At the hybrid DFT (HSE06) level, MgHg2ZnTe4 in P-4m2 shows a calculated band-gap energy of 1.13 eV.
According to rVV10, TlCdFBr2 in P21/m ((001) in-plane biaxial strain of +0.5%) has a lowest optical phonon frequency at Γ (imaginary shown as negative) of 34.52 cm-1.
According to HSE12, Li7P in Fm-3m has a density of states within about 0.2 eV of the Fermi energy of 0.307 states/eV per atom.
At the HSE06+D3(BJ) level, Sn2PtS4Se2 in P3m1 (fixed Ti2PtS4Se2 cell) shows a calculated smallest direct gap of 1.959 eV.
At the PBEsol+SOC level, Co2Al2PbSi in Imma shows a net magnetization of 0.16 μB/atom.
According to DFT (PBEsol), Li2HgGeTe4 in I-42m has a ΔH_f of -0.40 eV atom⁻¹.
According to DFT (PBEsol), Ba2ZnCd3O6 in C2 (remark: doubtful) has an average high-frequency dielectric constant of 5.453 and an orientationally averaged refractive index in the long-wavelength limit of 2.335.
According to DFT (r2SCAN), SrZrO2Te in P4mm (remark: doubtful: two programs disagree under PBEsol) has an isotropic average of the lattice thermal conductivity tensor at 300 K of 8.546 W m⁻¹ K⁻¹, a phonon thermal conductivity perpendicular to the c-axis at 300 K of 10.12 W m⁻¹ K⁻¹ and a Tr(κ_L)/3 at 300 K with zero isotopic mass variance of 8.672 W m⁻¹ K⁻¹.
At the optB88-vdW level, Sc2In2AlN5 in R-3m shows a directionally averaged hole effective mass (harmonic mean) of 0.645 m0.
At the DFT (PBEsol) level, VAu3 in P4/nmm shows a bulk modulus of 178 GPa.
At the BLYP level, MgPdNiIn in F-43m shows a density of states within about 0.2 eV of the Fermi energy of 0.515 states/eV per atom and a mean Fermi speed of 7.054 10⁵ m/s.
At the DFT (r2SCAN) level, ordered CaS0.2Se0.8 in Immm (remark: doubtful) shows an electron effective mass of 0.41 m0.
According to vdW-DF3-opt1, AgAuSe2 in C2/m has a volume per atom of 22.1 Å^3/atom.
According to HSE06+D3, SnH in R-3m (remark: doubtful: it relaxed to a cell whose proportions differ from the given one's by over 8%) has a volume per atom of 20.9 Å^3/atom.
At the DFT (LDA) level, Al5Ni in P4/mmm shows a density of states within about 0.2 eV of the Fermi energy of 0.397 states/eV per atom.
According to PBE0+SOC, CaB2HfO6 in R-3c ((0001)-plane biaxial strain: -3.6%, cell clamped out of plane) has a calculated band-gap energy of 7.79 eV.
At the DFT (r2SCAN) level, SrNiSi2 in R3m shows a density of states within about 0.2 eV of the Fermi energy of 0.306 states/eV per atom, a mean Fermi speed of 4.874 10⁵ m/s, a direction-averaged ω_p of 3.580 eV, an unscreened plasma energy in the basal plane of 4.061 eV, an intraband plasma frequency ω_p (E ∥ c) of 2.338 eV and a direction-averaged ρλ of 25.57 10⁻¹⁶ Ω m².
At the DFT (PBEsol) level, TaTi2C3 in P4/nmm shows a density of states within about 0.4 eV of the Fermi energy of 0.247 states/eV per atom.
According to DFT (PBEsol), Hf3ZrC2N2 in P-6m2 has a calculated band-gap energy of 0.00 eV.
According to SevenNet-l3i5 (machine-learned potential), hexagonal-diamond Ge in P63/mmc (+1.2% biaxial strain in the (11-20) plane) has a lowest optical phonon frequency at Γ (imaginary shown as negative) of 65.60 cm-1.
According to DFT (PBEsol), RhAl3 in Pm-3m has a ΔH_f of -0.49 eV atom⁻¹.
According to DFT (LDA), Ba3SnO in Pm-3m (fixed Sr3SnO cell) has a density of states within about 0.2 eV of the Fermi energy of 0.268 states/eV per atom.
At the DFT (r2SCAN) level, Pt2Ni4Al3Ge3 in I4/mmm shows a ρ of 9.851 g cm⁻³, an average nearest-neighbor distance of 2.516 Å, a unit cell dimension a of 4.053 Å, a cell length c of 18.96 Å and a mean bond length between the Pt site and its 12 nearest neighbours of 2.767 Å.
According to DFT (LDA), ordered Hf0.5Zr0.5Br4 in P2 (remark: doubtful: it includes the strain energy of another functional's geometry) has an E_mix (ref. ZrBr4 and HfBr4, both P2/c) of -0.072 meV per atom.